First-principles data

An ordered monolayer of the alcohol C4H10O (R-OH → RO* + H*, R = butyl, H* on a surface anion) on clean monoclinic HfO₂(1̄11) (2.29 molecules per nm², 1 per cell) was studied in optB88-vdW on rev-vdW-DF2 geometries (remark: this kind of calculation missed its lab check; such changes were mostly too negative), where its work function shift relative to the uncoated surface, from the vacuum potential step in the absence of band bending equals -0.70 eV.

the Si-terminated MoSi₂(101̄1) slab (hexagonal bulk structure) with CH₂CHC adsorbed was studied in optB88-vdW//rev-vdW-DF2 (remark: the same calculation in rev-vdW-DF2 missed its lab check), where its ΔE_form (ref. CH₄(g) and H₂(g)) equals 2.98 eV.